Formula & Symmetry & System & Method & Work function Φ [eV] \\
\hline
A15 AuTa₃ & - & (110) face & r2SCAN meta-GGA & 4.44 \\
CuLaNiSn₂ & No. 129 & (100) face, spin-restricted & r2SCAN meta-GGA & 4.10 \\
BTa₄Zn & No. 124 & (110) face & r2SCAN meta-GGA & 4.00 \\
TbNi3Cu2 & P6/mmm & (11-21) surface, no spin & r2SCAN meta-GGA & 4.20 \\
Hf4Al2CN & P-3m1 & (01-11) surface & r2SCAN meta-GGA & 4.01 \\
SiZr₃ & No. 86 & (100) face & r2SCAN meta-GGA & 3.49 \\
CoFeZr & No. 74 & (211) face & r2SCAN meta-GGA & 3.97 \\
Pt₃Sn₂ & No. 62 & (302) face & r2SCAN meta-GGA & 4.79 \\
GeMg₂Pt₅ & No. 65 & (110) face & r2SCAN meta-GGA & 4.76 \\
B₂GdIr₃ & No. 191 & (303̄1) face & r2SCAN meta-GGA & 4.28 \\
HfTaC2 & R-3m & (10-14) surface & r2SCAN+rVV10 & 3.54 \\
La4Zn2N & C2/m & (31-1) surface & r2SCAN meta-GGA & 2.64 \\
C₄W₉ & No. 155 & (101̄2) face & r2SCAN meta-GGA & 4.28 \\
La₃Pd₄ & No. 148 & (022̄1) face & DFT (PBEsol) & 2.78 \\
Be₂Pt₃ & No. 164 & (011̄2) face & r2SCAN meta-GGA & 4.74 \\
NbTa₂Te₆ & No. 162 & (0001) face & vdW-DF3-opt2 & 4.75 \\
CTa₂Te₂ & No. 164 & (0001) face & vdW-DF-cx & 4.37 \\
Ag₃Pt & No. 221 & (110) face & r2SCAN meta-GGA & 4.60 \\
Sc2Mg2Ag & I4/mmm & (001) surface & r2SCAN meta-GGA & 3.24 \\
DyRhSb & Pnma & (100) surface & r2SCAN meta-GGA & 2.59 \\
Gd₂Tl & No. 194 & (101̄2) face & r2SCAN meta-GGA & 3.34 \\
Mo₄VW₄ & No. 69 & (001) face & r2SCAN meta-GGA & 4.63 \\
CN₂Ti₄ & No. 63 & (130) face & r2SCAN+rVV10 & 3.46 \\
Ba₃MoN₃ & No. 176 & (101̄0) face & r2SCAN meta-GGA & 2.29 \\